Within HSE, substitutional Al on the In site in orthorhombic BaCu3InS4 (Ama2) (1 in 4) is found to have an energy of substitution of -1.45 eV.

Substitutional Sn on the Ge site in tetragonal BaAl2Ge2 (I4/mmm) (1 in 10) was studied in GGA-PBEsol, where its energy of substitution equals 0.37 eV.

Within r²SCAN, substitutional Sn on the Ge site (site 7 of 7) in rhombohedral Ge7Si5C2 (R3m) (1 in 21) is found to have an energy of substitution of 0.99 eV.

Substitutional Mn on the Mg site (3-fold site) in low-pressure magnesium boronitride (1 in 24) was studied in r²SCAN, where its energy of substitution equals 1.20 eV.

Within SCAN+rVV10, substitutional Pd on the Rh site in monoclinic LaRhSb2 (C2/m) (1 in 8) (remark: doubtful: it includes the strain energy of another functional's geometry) is found to have an energy of substitution of -0.17 eV.

Within GGA-PBEsol, substitutional Ta on the Hf site in tetragonal SrHfIr2Al (I-4m2) (1 in 5) is found to have an energy of substitution of 0.60 eV.

Within HSE, substitutional Si on the B site (site 3 of 3) in monoclinic AlB6N7 (C2) (1 in 24) (remark: doubtful: it includes the strain energy of another functional's geometry) is found to have an energy of substitution of 4.21 eV.

Within vdW-DF2, N substituting for O in Ba2FeNbO6 (Fm-3m) (1 in 24) (remark: not the ground state; doubtful: it includes the strain energy of another functional's geometry) is found to have an energy of substitution of 4.32 eV.

Within HSE, substitutional Te on the Ir site in rhombohedral Sr4IrO6 (R-3c) (1 in 4) (remark: doubtful: it includes the strain energy of another functional's geometry) is found to have an energy of substitution of -1.44 eV.

Within vdW-DF-cx, substitutional Au on the Cu site in cubic TiAgCu4 (F-43m) (1 in 16) (remark: doubtful: it includes the strain energy of another functional's geometry) is found to have an energy of substitution of 0.15 eV.

Within r²SCAN, substitutional In on the Zn site in tetragonal Mg2HgZnTe4 (P-4m2) (1 in 4) (remark: doubtful) is found to have an energy of substitution of 0.74 eV.

Cl substituting for Ag in AgBC4N4 (P-43m) (1 in 4) was studied in optB88-vdW (remark: doubtful: it includes the strain energy of another functional's geometry), where its energy of substitution equals 1.95 eV.